First-principles data

reduced-density amorphous InGaZnO₄ (ρ = 5.53 g cm⁻³), O atom (bonded to 3 In at 2.06 to 2.23 Å), defect-free, melt-quenched sample 7 by HSE06 on r2SCAN geometries (remark: such values missed their lab check; a learned potential made the glass) => ¹⁷O QCC (C_Q) 4.77 MHz